Computed values

We ran PBEsol on the (110) surface of zinc-blende Sn0.5Ge0.5 (10.8 Å thick hydrogen-passivated film) and found that its VBM depth below vacuum is 4.40 eV. When the (10-10) surface of wurtzite AlP (space group P63mc) (6.7 Å film) is calculated with PBEsol, the VBM depth below vacuum is 5.77 eV. When the (11-20) surface of BaSrNF (space group R3m) (5.8 Å film) is calculated with PBE+D4, the VBM depth below vacuum is 2.20 eV. When the (010) surface of Al5InAs6 (space group Cm) (d_slab = 6.1 Å) is calculated with r2SCAN, the VBM depth below vacuum is 5.57 eV.